Simulation summary

gas-phase dissociation Mo(EtCp)(NO) → Mo(NO) + EtCp; PBE0-D3(BJ)//ωB97X-D3(BJ) (remark: not checked against measurements; a ground state's spin is unsure); bond dissociation energy at 0 K: 3.51 eV